First-principles data

| compound | system | method | remark | result |
|---|---|---|---|---|
| amorphous InGaZnO4 quenched at 3 K/ps | In atom (bonded to 5 O; 2.33 Å from the defect) at an O vacancy holding two H (charge +2; as one H on metal and a hydroxyl; the missing O was bonded to 3 Ga; nearest metals Ga at 1.6 Å, Ga at 2.1 Å, Ga at 2.7 Å, Ga at 2.9 Å and In at 3.4 Å) | r²SCAN | such values missed their lab check, which had only other elements; a learned potential made the glass; includes a lasting rearrangement of the glass | ¹¹⁵In C_Q 259 MHz; asymmetry parameter η of the electric field gradient tensor 0.85 |
| amorphous In-Ga-Zn oxide (In:Ga:Zn = 2:1:1) | In atom (bonded to 6 O; 3.75 Å from the defect) at interstitial H (charge -1; as a hydroxyl; nearest metals Ga at 2.4 Å, In at 2.7 Å, In at 2.9 Å, Zn at 2.9 Å and In at 3.1 Å) | HSE06 on r2SCAN geometries | such values missed their lab check, which had only other elements; a learned potential made the glass; the structure isn't a minimum in HSE06; it may ionize in a larger cell; metals trap two of the electrons, and in HSE06 such forms are almost never as stable as charge +1; includes a lasting rearrangement of the glass; the sign means little, as η is near 1 | ¹¹⁵In C_Q 134 MHz |
| amorphous In-Zn oxide (In:Zn = 1:1) | In atom (bonded to 6 O; 2.76 Å from the defect) at interstitial H (charge -1; as H on metal; nearest metals Zn at 1.6 Å, In at 1.9 Å, Zn at 2.4 Å, Zn at 2.7 Å and In at 2.8 Å) | LAK on r2SCAN geometries | such values missed their lab check, which had only other elements; a learned potential made the glass; usually not the lowest form at this charge | ¹¹⁵In C_Q -205 MHz |
| a-InGaZnO (In:Ga:Zn = 3:1:2) | In atom (bonded to 5 O at 2.03 to 2.25 Å), defect-free, quenched sample 6 | r²SCAN | such values missed their lab check, which had only other elements; a learned potential made the glass | ¹¹⁵In C_Q 123 MHz; asymmetry parameter η of the electric field gradient tensor 0.58 |